DFT results

Compound; Symmetry; Case; Functional; Remark; Result
Si5Ge3; P-43m; -3% biaxial strain in the (110) plane; GFN1-xTB (tight binding); -; "E_strained − E_unstrained 20.05 meV/atom; mean in-plane stress (negative in compression) -4.685 GPa"
Sn9Si7; Cmm2, no. 35; -0.8% (001) biaxial strain; DFT (PBEsol); -; "E_strained − E_unstrained 1.216 meV/atom; mean in-plane stress (negative in compression) -0.788 GPa"
trigonal tellurium; P3121, no. 152; -0.75% uniaxial deformation along [11-20]; PBE+rVV10L; -; "E_strained − E_unstrained 0.170 meV/atom; uniaxial stress σ (positive in tension) -0.206 GPa"
Al5V2; P4/mbm, no. 127; -1% uniaxial deformation along [100]; MACE-MPA-0 (machine-learned potential); -; "E_strained − E_unstrained 1.042 meV/atom; uniaxial stress σ (positive in tension) -2.127 GPa"
SnGe2SiO8; P2/m, no. 10; -0.5% (001) biaxial strain; DFT (PBEsol); -; "E_strained − E_unstrained 0.600 meV/atom; mean in-plane stress (negative in compression) -1.729 GPa"
Sn8AuPd; C222, no. 21; +1% (001) biaxial strain; DFT (PBE); doubtful; E_strained − E_unstrained 1.401 meV/atom
chalcopyrite ZnGeAs2; I-42d; -1% biaxial strain in the (110) plane; PBE+D3(BJ); -; "E_strained − E_unstrained 1.890 meV/atom; mean in-plane stress (negative in compression) -1.349 GPa"
NaCl-type magnesium selenide; -; -1.2% (111) biaxial strain; DFT (PBE); -; "E_strained − E_unstrained 2.622 meV/atom; mean in-plane stress (negative in compression) -1.696 GPa"
GaInAl2TeSe3; -; sheet, in-plane ε_xx = ε_yy = +2%; PET-OMat-S (machine-learned potential); -; "E_strained − E_unstrained 6.155 meV/atom; average in-plane stress σ_2D (+ tensile, − compressive) 1.399 N/m"
MnNbB4; Pmmm, no. 47; -1.5% uniaxial deformation along [010]; MACE-MPA-0 (machine-learned potential); -; "E_strained − E_unstrained 1.466 meV/atom; uniaxial stress σ (positive in tension) -3.567 GPa"
CuLiBr2; P-4m2, no. 115; +0.75% (001) biaxial strain; PBE+D3; doubtful: it relaxed to a cell whose proportions differ from the given one's by over 8%; "E_strained − E_unstrained 0.077 meV/atom; mean in-plane stress (negative in compression) 0.075 GPa"
AlTi3HfN3; P-3m1, no. 164; +0.5% uniaxial deformation along [0001]; CHGNet 0.3.0 (machine-learned potential); -; "E_strained − E_unstrained 0.106 meV/atom; uniaxial stress σ (positive in tension) 0.570 GPa"